Simulation summary

Formula, Symmetry, Case, Method, γ_surf [J m-2]
Ag2 Al1 Sr2, No. 43, (110) facet, PBEsol, 0.71
Li2SrCoO4, I-42m, (001) surface, r2SCAN, 0.89
Co2 Gd1 Si2, No. 139, (105) facet, r2SCAN, 1.87
ordered Sc0.75Ga0.25N, No. 221, (100) facet, r2SCAN+rVV10, 1.31
1T'-TaTe2, No. 12, (001) facet, r2SCAN+rVV10, 0.22
Ag2 O3 Te1, No. 14, (111) facet, r2SCAN, 0.37
ThTaN3, Pnma, (001) surface, r2SCAN+rVV10, 1.81
Ga3 Nb1 Zr4, No. 140, (210) facet, r2SCAN, 1.94